PBEsol predicts that TlHBr2 in I4/mcm has a directionally averaged hole effective mass (harmonic mean) of 0.513 m0, a G_VRH of 7.19 GPa, a Young's modulus E in the Hill approximation of 19.08 GPa, a second-order elastic constant C11 of 31.24 GPa and a second-order elastic constant C12 of 18.98 GPa. PET-OMat-S (machine-learned potential) predicts that Mg7Se5Te2 in R3m has a cell volume per atom of 29 Å³/atom.